Calculated properties

* fluorinated anatase TiO2(101) (10.3 F nm⁻²), top Ti atom (originally bonded to 4 O and 2 F) carrying 1 Cl (the surface has 1 F fewer), simulation cell with a 1.16 nm² cross-section parallel to the surface: r2SCAN+rVV10 Ti Bader charge 2.32 e, Ti atom outward displacement 0.02 Å, shortest bond distance from the Ti atom to the surface 1.93 Å, N_b(Ti–surface), remaining 5